Calculations on orthorhombic NaIn2I3 (Immm, No. 71) with LDA yield an enthalpy of formation of -1.05 eV atom⁻¹.
Calculations on orthorhombic TiRhCu (Cmcm, No. 63) with PBEsol yield an enthalpy of formation of -0.43 eV atom⁻¹.
Calculations on monoclinic Au6Ag2In (C2/m, No. 12) with PET-OMAD-S (machine-learned potential) yield an enthalpy of formation of -0.07 eV atom⁻¹.
With r2SCAN, we obtain for Ba3SiGe2O9 (R-3m) an enthalpy of formation of -2.67 eV atom⁻¹.
With MACE-MPA-0 (machine-learned potential), we obtain for tetragonal Ru4FeAl5 (P4/mmm, No. 123) an enthalpy of formation of -0.60 eV atom⁻¹.
Calculations on orthorhombic Cd3HgSSe3 (Amm2, No. 38) with PBEsol yield an enthalpy of formation of -0.48 eV atom⁻¹.
Calculations on rhombohedral KCrSeTe (R3m, No. 160) with r2SCAN yield an enthalpy of formation of -0.95 eV atom⁻¹.
With PBEsol, we obtain for orthorhombic Pd3AuIn (Cmcm, No. 63) an enthalpy of formation of -0.30 eV atom⁻¹.
Calculations on orthorhombic Nb5Ru6Pt (Immm, No. 71) with PET-OMAD-S (machine-learned potential) yield an enthalpy of formation of -0.26 eV atom⁻¹.
Calculations on triclinic Rb2Ga2Se3S (P1, No. 1) with r2SCAN-L yield an enthalpy of formation of -1.09 eV atom⁻¹.
Calculations on tetragonal AuTlS2 (P4/mbm, No. 127) with r2SCAN yield an enthalpy of formation of -0.27 eV atom⁻¹.
With PBEsol, we obtain for rhombohedral Ba6IrPt (R-3, No. 148) an enthalpy of formation of -0.30 eV atom⁻¹.
Calculations on RhTaO4 (P2/c) with HSE06 yield an enthalpy of formation of -2.09 eV atom⁻¹.
With MS1, we obtain for tetragonal Co2PtNi (I4/mmm, No. 139) (remark: doubtful: it includes the strain energy of another functional's geometry) an enthalpy of formation of -0.19 eV atom⁻¹.
With MACE-MPA-0 (machine-learned potential), we obtain for triclinic PdCu4Ni2 (P-1, No. 2) an enthalpy of formation of 0.00 eV atom⁻¹.
With mBEEF, we obtain for tetragonal TaW4Mo5 (P4/mmm, No. 123) (remark: doubtful: it includes the strain energy of another functional's geometry) an enthalpy of formation of -0.06 eV atom⁻¹.
With SevenNet-0 (machine-learned potential), we obtain for monoclinic GaAlSbP (Pm, No. 6) an enthalpy of formation of -0.29 eV atom⁻¹.
With PET-OMat-S (machine-learned potential), we obtain for orthorhombic Ir4Co6AgRh (Fmm2, No. 42) an enthalpy of formation of 0.14 eV atom⁻¹.
With PBEsol, we obtain for monoclinic La8Ag2Al (C2/m, No. 12) an enthalpy of formation of -0.14 eV atom⁻¹.
Calculations on cubic BaSr (Fd-3m, No. 227) with PBEsol yield an enthalpy of formation of 0.01 eV atom⁻¹.
With OFR2, we obtain for orthorhombic Sc3In2AlN6 (Amm2, No. 38) (remark: doubtful: it includes the strain energy of another functional's geometry) an enthalpy of formation of -1.21 eV atom⁻¹.
Calculations on monoclinic Mg2Pd2In3 (C2/m, No. 12) with optB88-vdW (remark: doubtful: it includes the strain energy of another functional's geometry) yield an enthalpy of formation of -0.38 eV atom⁻¹.
With BEEF-vdW, we obtain for orthorhombic Nb2Al3Pt3 (Pmmn, No. 59) an enthalpy of formation of -0.55 eV atom⁻¹.
Calculations on monoclinic Sc6Se5S (C2/m, No. 12) with r2SCAN+D3(BJ) yield an enthalpy of formation of -1.96 eV atom⁻¹.